- LaPd2SnP (space group P4/nmm): DFT (r2SCAN) formation energy -1.0 eV per atom
- monoclinic BiPd<sub>6</sub>Ba<sub>2</sub>Te (space group C2/m): r2SCAN+rVV10 volume-normalized absorption cross section of a small nanosphere in water (400–700 nm) 20 μm²/μm³, volume-normalized absorption cross section of a small nanosphere in water (700–1350 nm) 6.1 μm²/μm³
- cubic AgRhY<sub>4</sub> (space group F-43m): DFT (r2SCAN) incompressibility 62 GPa
- PuNi (space group Cmcm): DFT (r2SCAN) plasma frequency 4.01 eV, root mean square (RMS) electron velocity on the Fermi surface 2.82 ×10⁵ m/s, λ × ρ<sub>0</sub> 11.1 ×10⁻¹⁶ Ω m², minimum unscreened plasma frequency 3.50 eV, ω<sub>p</sub>,max 4.30 eV, ρλ along the most favorable axis 10.2 ×10⁻¹⁶ Ω m²
- monoclinic Y<sub>3</sub>Te<sub>2</sub>S (space group C2/m): r2SCAN+rVV10 shortest Y–S bond length 2.74 Å, shortest Y–Te bond length 2.98 Å
- orthorhombic Ga<sub>2</sub>TaHf<sub>3</sub> (space group Fmm2): DFT (r2SCAN) incompressibility 143 GPa
- orthorhombic Mg<sub>2</sub>BaSb<sub>2</sub> (space group Pnma), 121Sb Mössbauer spectrum: r2SCAN+rVV10 average isomer shift relative to InSb 1.51 mm/s
- hexagonal Nb<sub>4</sub>MnS<sub>8</sub> (space group P6<sub>3</sub>/mmc): DFT (r2SCAN) G-modulus 48.4 GPa, Young's modulus E 117 GPa, Poisson ratio (ν) 0.21, ρ 4.65 g cm⁻³, modulus of hydrostatic compression 59.1 GPa, universal anisotropy 1.1 [experimental value: Mn0.25NbS2 (alloy, hexagonal, P63/mmc): density = 4.65 g/cm³]
- cubic Co<sub>7</sub>Ti<sub>4</sub>Si<sub>6</sub> (space group Im-3m): DFT (r2SCAN) formation energy -0.7 eV per atom
- monoclinic C<sub>2</sub>H<sub>6</sub>CsF<sub>2</sub>Ga (space group C2/c): r2SCAN+rVV10 E_above_hull 54 meV atom⁻¹, cohesion energy 3.89 eV per atom, ρ 2.88 g cm⁻³
- brucite Mg(OH)2 (space group P-3m1): r2SCAN+rVV10 shortest O–H bond length 0.96 Å, shortest Mg–O bond length 2.09 Å
- tetragonal La<sub>2</sub>Pd<sub>4</sub>Ge<sub>3</sub>Bi (space group P-4m2): DFT (r2SCAN) wavelength of the dip in R(λ) 420 nm, reflectance at the dip minimum 36 %